monoclinic AlCu (C2/m), Al interstitial, β = 125° by RPBE + transition-state theory with r²SCAN vibrations (remark: the same calculation in r2SCAN missed its lab check on diffusion in compounds; its lowest form is Al on Cu's site plus Cu interstitial) → log10 of the defect's own diffusion coefficient in cm²/s at 300 °C (along c) -9.7
the Si vacancy on Si/Ti-terminated C49 TiSi2(001), ideal cut by r²SCAN + transition-state theory with r²SCAN vibrations (remark: this method missed its lab check on pure metals' adatoms; this ideal face wouldn't be stable in equilibrium) → log10 of the defect's own diffusion coefficient in cm²/s at 300 °C (along [100]) -9.9, log10 of the surface mass-transport diffusivity δD in cm³/s at 100 °C (along [100], stoichiometric crystal) -34.6, log10 of the surface mass-transport diffusivity δD in cm³/s at 300 °C (along [100], stoichiometric crystal) -26.1, log10 of the surface mass-transport diffusivity δD in cm³/s at 400 °C (along [100], stoichiometric crystal) -23.7
adatom of silicon on the Si–Ti-terminated (010) facet of TiSi in the FeB structure, bulk-terminated surface by PBEsol + transition-state theory with r²SCAN vibrations (remark: the same calculation in r2SCAN missed its lab check on pure metals' adatoms; this ideal face wouldn't be stable in equilibrium) → log10 of the defect's own diffusion coefficient in cm²/s at 300 °C (along [001]) -18.0
PtAl (P213), Pt-Al divacancy by r²SCAN + transition-state theory with r²SCAN vibrations (remark: this method missed its lab check on diffusion in compounds; a lower path may exist) → log10 of the defect's own diffusion coefficient in cm²/s at 300 °C -13.0
orthorhombic Rh2Si (Pnma), Rh_Si–V_Si defect complex by RPBE + transition-state theory with r²SCAN vibrations (remark: the same calculation in r2SCAN missed its lab check on diffusion in compounds; a lower path may exist) → log10 of the defect's own diffusion coefficient in cm²/s at 300 °C (along b) -22.4
trigonal Al3Ni2 (P-3m1), Al_Ni–V_Ni defect complex by RPBE + transition-state theory with r²SCAN vibrations (remark: the same calculation in r2SCAN missed its lab check on diffusion in compounds; a lower path may exist) → log10 of the defect's own diffusion coefficient in cm²/s at 300 °C (in the basal plane) -20.0
adsorbed Si atom on C40 TaSi2(10-10) with Si termination, lowest-energy surface reconstruction found within the (1×1) cell by RPBE + transition-state theory with r²SCAN vibrations (remark: the same calculation in r2SCAN missed its lab check on pure metals' adatoms; its lowest form is Si vacancy plus 2 × Si adatom; a lower path may exist; this form of the face wouldn't be stable in equilibrium) → log10 of the defect's own diffusion coefficient in cm²/s at 300 °C (along [010]) -11.9
adatom of tungsten on (111)-oriented b.c.c. tungsten, bulk-terminated surface by PBEsol + transition-state theory with r²SCAN vibrations (remark: the same calculation in r2SCAN missed its lab check; this ideal face wouldn't be stable in equilibrium) → log10 of the defect's own diffusion coefficient in cm²/s at 300 °C -24.0, log10 of the surface mass-transport diffusivity δD in cm³/s at 100 °C -47.1, log10 of the surface mass-transport diffusivity δD in cm³/s at 300 °C -33.9, log10 of the surface mass-transport diffusivity δD in cm³/s at 400 °C -30.3